## MnRhSbO$_6$ (C2/c)
r2SCAN+U results
states at the Fermi level: 0.33 per eV per atom